Calculated properties

PBEsol on HSE06+D3(BJ) geometries run on single-layer MoS₂ with an amorphous Al₂O₃ overlayer, S vacancy (charge -1; spin moment 1 μB; 1.6 Å into the monolayer MoS2 from the interface; nearest its centre are Mo at 2.3 Å, Mo at 2.5 Å and Mo at 2.5 Å) in a stack (remark: atoms' shifts narrowly missed their lab check; one small model of the interface) finished: initial-state Mo 3d binding energy shift due to the defect, for a single atom 2.3 Å from the defect centre = -0.56 eV, defect-induced ΔEB(Mo 3d) (initial state, averaged over 2 atoms 2.5 Å from the defect center) = -0.80 eV, defect-induced ΔEB(S 2p) (initial state, averaged over 2 atoms 3.0 Å from the defect center) = -0.41 eV, defect-induced ΔEB(S 2p) (initial state, averaged over 2 atoms 3.1 Å from the defect center) = -0.44 eV, defect-induced ΔEB(S 2p) (initial state, one atom 3.2 Å from the defect center, lower of 2 distinct values there) = -0.66 eV, defect-induced ΔEB(S 2p) (initial state, averaged over 2 atoms 3.2 Å from the defect center, higher of 2 distinct values there) = -0.45 eV